Q: What does r2SCAN give for the interface between amorphous P0.8Be0.2O2.2 and InAlAs2 (remark: a learned potential made the glass; this method failed its lab check)?
A: The ρ (insulator) is 1.964 g/cm³ and the electronic dielectric constant of the gate insulator is 2.012.

Task: estimate the r2SCAN result for YSi on β-Ga2O3(001).
Answer: interfacial energy -3.53 J m-2

Task: estimate the r2SCAN result for a Hf5Sn3 contact to InP (001).
Answer: interfacial energy -0.19 J m-2

Q: What does r2SCAN give for a Cd contact to Si (001)?
A: The interfacial energy is 0.85 J m-2.

Q: What does r2SCAN with HSE06 band edges give for a NiSb contact to 4H-SiC (000-1) (remark: this method failed its lab check)?
A: The Ec − EF at the interface is 1.68 eV and the EF − Ev at the interface is 1.45 eV.

Q: What does r2SCAN give for an α-FeSi2 contact to c-BN (110)?
A: The interfacial energy is 4.34 J m-2.

Q: What does r2SCAN give for the amorphous HfO2–crystalline Pd3Ru interface, interfacial oxygen 2 nm⁻² (remark: a learned potential made the glass)?
A: The work function of the separated electrode is 5.765 eV and the work of adhesion Wad for rigid separation is 1.833 J m-2.

Task: estimate the r2SCAN+rVV10 result for Ga2O3 (11−20) (corundum type) with a Cr (110) overlayer (remark: this method failed a lab check: a work of adhesion's change between two substrates).
Answer: ideal work of separation 2.80 J m-2, work of adhesion (lesser of the work of separation and twice the metal surface energy) 2.80 J m-2 and contact angle 96 degrees